Simulation summary

Calculations on Sr3Co2O5Cl2 (#44) with r2SCAN+U yield a vibrational free energy at 50 K of 46 meV atom⁻¹, a vibrational free energy at 100 K of 44 meV atom⁻¹, a vibrational free energy at 200 K of 30 meV atom⁻¹, a vibrational free energy at 298 K of 7 meV atom⁻¹, a vibrational free energy at 600 K of -105 meV atom⁻¹ and a vibrational free energy at 1000 K of -310 meV atom⁻¹.

Calculations on SrGeTeO6 (#149) with r2SCAN meta-GGA yield a position of the strongest Raman peak of 715 cm^-1, a strongest Raman peak area as % of total spectral area of 84, a scattering efficiency of the strongest Raman line of 280 ×10⁻⁹ per cm per sr, a total Raman scattering efficiency S of 330 ×10⁻⁹ per cm per sr and an average electronic dielectric constant of 3.22.

With HSE06+SOC, we obtain for p-type transport in Hg2As3Br (#15) a Seebeck coefficient (1e+18 cm⁻³ doping, 900 K) of 707 μV K⁻¹, a Seebeck coefficient (1e+19 cm⁻³ doping, 900 K) of 510 μV K⁻¹, a Seebeck coefficient (1e+20 cm⁻³ doping, 900 K) of 316 μV K⁻¹ and a Seebeck coefficient (1e+21 cm⁻³ doping, 900 K) of 143 μV K⁻¹.

With r2SCAN meta-GGA, we obtain for high-temperature cubic RbClO4 (remark: has imaginary modes) an ion-clamped dielectric constant of 2.07, a refr. index of 1.44, a Δn of 0.000, a below-bandgap Fresnel reflectance of 0.032, an electronic contribution to the polarizability of 6.90 Å³ per formula unit and a highest LO frequency of the IR-active modes of 1161 cm^-1. Experiment gives RbClO4 (rhombic) a refractive index of 1.4701 (single value listed).

Calculations on GeAsP (C2) with r2SCAN+rVV10 and r2SCAN yield a max. thickness-shear k² of 0.1 %, a maximum effective transverse piezoelectric coefficient e_31,f of 0.07 C m⁻² and an energy harvesting figure of merit in the optimum orientation of 0.06 GPa.

Calculations on Ba2Sr2BiSbO (I4mm) with r2SCAN+rVV10 and r2SCAN yield a maximum longitudinal piezoelectric stress coefficient of 1.02 C m⁻², a largest longitudinal piezoelectric modulus d of 17.6 pC/N, a largest shear piezoelectric strain coefficient of 16.2 pC/N, a magnitude of the piezoelectric charge constant under hydrostatic pressure of 10.2 pC/N, a largest longitudinal piezoelectric voltage constant of 62.8 mV m/N and a (k_t²)_max of 5.6 %.

Calculations on electrons in the conduction band of K3(SeO4)F (#140) with r2SCAN+SOC yield a Seebeck coefficient (1e+18 cm⁻³ doping, 300 K) of -438 μV K⁻¹, a Seebeck coefficient (1e+19 cm⁻³ doping, 300 K) of -245 μV K⁻¹, a Seebeck coefficient (1e+20 cm⁻³ doping, 300 K) of -88 μV K⁻¹ and a Seebeck coefficient (1e+21 cm⁻³ doping, 300 K) of -21 μV K⁻¹.

With r2SCAN+SOC, we obtain for holes in Y4C7 (P21/c) (remark: The undoped crystal's own electrons and holes change the coefficient by 10 μV/K or more up to 10¹⁹ per cm³ at 900 K, and the second set's often at heavier doping and lower temperature too. Those values hang on the gap, and on giving electrons and holes the same relaxation time. r2SCAN usually makes a gap too narrow. HSE06 gives these bands a gap of 1.19 eV) a Seebeck coefficient (1e+18 cm⁻³ doping, 900 K) of 135 μV K⁻¹, a Seebeck coefficient (1e+19 cm⁻³ doping, 900 K) of 461 μV K⁻¹, a Seebeck coefficient (1e+20 cm⁻³ doping, 900 K) of 301 μV K⁻¹ and a Seebeck coefficient (1e+21 cm⁻³ doping, 900 K) of 136 μV K⁻¹.

With r2SCAN+U, we obtain for Li2NiO2 (#71) a ν of the strongest IR band of 565 cm^-1, an IR intensity of the most intense mode of 925 km/mol, a summed IR intensity ΣI_IR of 2441 km/mol and a highest LO frequency of the IR-active modes of 741 cm^-1.

With HSE06+SOC, we obtain for p-type transport in Ga4SnO8 (#12) a Seebeck coefficient (1e+18 cm⁻³ doping, 300 K) of 721 μV K⁻¹, a Seebeck coefficient (1e+19 cm⁻³ doping, 300 K) of 523 μV K⁻¹, a Seebeck coefficient (1e+20 cm⁻³ doping, 300 K) of 325 μV K⁻¹ and a Seebeck coefficient (1e+21 cm⁻³ doping, 300 K) of 131 μV K⁻¹.

Calculations on Cs3Fe2Cl9 (#164) with r2SCAN+U+rVV10 and HSE06 (remark: has imaginary modes) yield an ion-clamped dielectric constant of 3.38, a refr. index of 1.84, a Δn of 0.050, a below-bandgap Fresnel reflectance of 0.087, an electronic contribution to the polarizability of 40.7 Å³ per formula unit and a highest LO frequency of the IR-active modes of 331 cm^-1.

With r2SCAN meta-GGA, we obtain for ZnS (#156) (at a temperature of 600 K) a frequency below which phonons contribute 50% of κ_L of 48 cm^-1 and a frequency below which phonons contribute 90% of κ_L of 109 cm^-1.

With r2SCAN and PBEsol+U, we obtain for AgAlCr4S8 (#216) a max. thickness-shear k² of 0.3 %, a maximum effective transverse piezoelectric coefficient e_31,f of 0.13 C m⁻² and an energy harvesting figure of merit in the optimum orientation of 0.16 GPa.

With HSE06+SOC, we obtain for electrons in the conduction band of BaZnO2 (#152) a maximum S²σ/τ at 300 K of 2.6 ×10¹⁰ W/(m K² s), a maximum S²σ/τ at 600 K of 7.1 ×10¹⁰ W/(m K² s) and a maximum S²σ/τ at 900 K of 13 ×10¹⁰ W/(m K² s).

Calculations on KAg2AsO4 (#121) with HSE06 hybrid DFT yield an ion-clamped dielectric constant of 3.40, a refr. index of 1.84, a Δn of 0.051, a below-bandgap Fresnel reflectance of 0.088 and an electronic contribution to the polarizability of 13.0 Å³ per formula unit.

With r2SCAN meta-GGA, we obtain for B1 GaN an average phonon frequency of the Ga atoms of 206 cm^-1 and an average phonon frequency of the N atoms of 462 cm^-1.

With r2SCAN+SOC, we obtain for holes in CsC2N5 (C2/c) (remark: The holes are so heavy that they may hop rather than move in bands, which the calculation assumes) a Seebeck coefficient (1e+18 cm⁻³ doping, 600 K) of 789 μV K⁻¹, a Seebeck coefficient (1e+19 cm⁻³ doping, 600 K) of 590 μV K⁻¹, a Seebeck coefficient (1e+20 cm⁻³ doping, 600 K) of 392 μV K⁻¹ and a Seebeck coefficient (1e+21 cm⁻³ doping, 600 K) of 190 μV K⁻¹.

Calculations on Ba2CaAs2 (#14) with HSE06 hybrid DFT yield an ion-clamped dielectric constant of 6.96, a refr. index of 2.64, a Δn of 0.045, a below-bandgap Fresnel reflectance of 0.203 and an electronic contribution to the polarizability of 27.9 Å³ per formula unit.

Calculations on Zr3Pd4Bi4 (#121) with r2SCAN meta-GGA yield a vibrational free energy at 50 K of 23 meV atom⁻¹, a vibrational free energy at 100 K of 18 meV atom⁻¹, a vibrational free energy at 200 K of -6 meV atom⁻¹, a vibrational free energy at 298 K of -42 meV atom⁻¹, a vibrational free energy at 600 K of -194 meV atom⁻¹ and a vibrational free energy at 1000 K of -457 meV atom⁻¹.

Calculations on wolframite-type GaTaO4 (#13) with r2SCAN meta-GGA yield an rms displacement of O along one axis at 0 K of 5.1 pm, an rms displacement of O along one axis at 300 K of 6.9 pm, an rms displacement of Ga along one axis at 0 K of 3.5 pm, an rms displacement of Ga along one axis at 300 K of 6.2 pm, an rms displacement of Ta along one axis at 0 K of 2.7 pm and an rms displacement of Ta along one axis at 300 K of 5.6 pm.

With HSE06+SOC, we obtain for electrons in Cu2InBS4 (I-4) a (S²σ/τ)_max at T = 300 K subject to abs(S) ≥ 100 μV/K of 2.0 ×10¹⁰ W/(m K² s), a (S²σ/τ)_max at T = 600 K subject to abs(S) ≥ 100 μV/K of 5.3 ×10¹⁰ W/(m K² s) and a (S²σ/τ)_max at T = 900 K subject to abs(S) ≥ 100 μV/K of 14 ×10¹⁰ W/(m K² s).

With r2SCAN+SOC, we obtain for p-type transport in TlTbS2 (#166) a Seebeck coefficient (1e+18 cm⁻³ doping, 300 K) of 372 μV K⁻¹, a Seebeck coefficient (1e+19 cm⁻³ doping, 300 K) of 185 μV K⁻¹ and a Seebeck coefficient (1e+20 cm⁻³ doping, 300 K) of 57 μV K⁻¹.

With r2SCAN+rVV10 and r2SCAN, we obtain for Ba4OBr6 (#186) a ν of the strongest IR band of 315 cm^-1, an IR intensity of the most intense mode of 902 km/mol, a summed IR intensity ΣI_IR of 2217 km/mol and a highest LO frequency of the IR-active modes of 347 cm^-1.

With r2SCAN meta-GGA, we obtain for Li4Ga3Si3O12Cl (#218) (remark: signs depend on the cell's orientation) a d14 coefficient for second-harmonic generation of 0.64 pm/V.